Simulation summary

wurtzite AlN with germanium substituted on 12.5% of cation sites and a compensating cation-vacancy concentration of 4.17% of cation sites, cell and ions relaxed to zero stress, single Al40Ge6N48 SQS cell by HSE06 (remark: the same calculation in r2SCAN+rVV10 missed its lab check) → squared thickness-mode coupling factor k_t² 6.8 %
a-InGaZnO (In:Ga:Zn = 3:1:2), In atom (with a share of the trapped electrons; neighbours O at 2.13, 2.17, 2.39 and 2.42 Å; nearest metal Zn at 2.63 Å; 2.0 Å from the defect) at an O vacancy (charge 0; the missing O was bonded to 3 In and 1 Zn; nearest metals Zn at 1.5 Å, In at 2.0 Å, In at 2.4 Å, In at 2.7 Å and In at 3.4 Å) by r2SCAN (remark: a learned potential made the glass; includes a lasting rearrangement of the glass) → number of s electrons gained within the atom's sphere on introducing the defect 0.18
gaseous Mo(CH2CHCH2)Cp(CO)2 by PBE0-D3(BJ) → electric dipole moment 4.24 D, HOMO energy (E_HOMO) -5.75 eV, theoretical energy gap between the HOMO and LUMO 4.95 eV, E_ZPE 456.2 kJ/mol, standard molar entropy S°_m(298 K) 458 J/(mol K)
fluorite CaF2, complex formed by the hydrogen interstitial and the hydrogen interstitial, global-minimum configuration found for each charge state by DD-r²SCAN (remark: the pair may not be bound; not checked against measurements) → minimum principal component of the elastic dipole tensor, charge state +2, Fermi level at the valence band maximum (positive for expansion) 4.4 eV, middle eigenvalue of the elastic dipole tensor, charge state +2, EF at the valence band maximum (positive for lattice expansion) 6.2 eV, elastic dipole tensor, max. principal value (q = +2, EF at VBM, > 0 for expansion) 17.4 eV
gaseous IrF5⁻, doublet, anion of: iridium pentafluoride by ωB97X-D3(BJ) → net atomic charge of iridium in the Hirshfeld scheme 0.54 e, algebraically smallest Hirshfeld charge of an individual fluorine atom -0.32 e, maximum F partial atomic charge (Hirshfeld) -0.25 e, Hirshfeld Nα − Nβ for the Ir atom 0.76, lowest Hirshfeld atomic spin density among the F atoms -0.01, most positive spin population of an individual fluorine atom from Hirshfeld analysis 0.06
an extra In atom in organosilicate glass (SiCOH) with two methyl groups to three Si, charge +1, Fermi level at mid-gap, mean over cells' lowest sites by DD-PBE0 on r²SCAN geometries (remark: not checked against measurements; the glass is a bond-switching model) → solution energy with a gas-phase In atom as reference -1.86 eV
SiH3CH2CHCH2(ads) on NiSi2(111) with Si termination by rev-vdW-DF2 → adsorption zero-point energy difference, adsorbed minus free state 0.04 eV, sum of net atomic Bader charges over the adsorbate -1.10 e, work function change upon adsorption at one adsorbate per 1.15 nm² -0.11 eV, largest harmonic frequency of the adsorbed species 2958 1/cm
interstitial H near the interface of pseudomorphic Si on Si0.75Ge0.25(001), 8.2 Å deep in Si0.75Ge0.25 from interface 1, bonded to 2 Si in the +1 charge state and to 1 Si in the -1 state by TASK (remark: one site in one model; a metastable level in HSE06; the same calculation in HSE06 missed its lab check) → +1/0 trap level above the Si0.75Ge0.25 valence band edge 0.59 eV, 0/-1 trap level above the Si0.75Ge0.25 valence band edge 0.23 eV